When individual Nb atom on free-standing graphene with a pore-6 defect (six atoms of one ring removed), its 6 edge atoms each decorated with a single F is calculated with RPBE on r2SCAN+rVV10 geometries (remark: the same calculation in r2SCAN+rVV10 missed its lab check), the transition-state energy for penetration relative to the free atom is -0.72 eV and the transition-state energy for passing through the sheet, relative to an adatom on the pristine sheet is 0.00 eV.

We ran HSE06+rVV10 on r2SCAN+rVV10 geometries on individual Re atom on free-standing graphene with a pore-6 defect (six atoms of one ring removed), its 6 edge atoms each decorated with a single H (remark: the same calculation in r2SCAN+rVV10 missed its lab check; a second code binds it more weakly) and found that its transition-state energy for penetration relative to the free atom is 0.24 eV.

We ran rev-vdW-DF2 on r2SCAN+rVV10 geometries on free-standing defect-free H-phase MoS₂ monolayer with one Mo adatom, at 6% biaxial tensile strain (remark: the same calculation in r2SCAN+rVV10 missed its lab check; may not be converged) and found that its transition-state energy for penetration relative to the free atom is -2.50 eV.